When S at the Se position (S_Se) (site 1 of 3) in monoclinic arsenic selenide (space group P2₁/c) (substitution level 1/24) is calculated with optPBE-vdW, the ΔE_sub is -0.24 eV.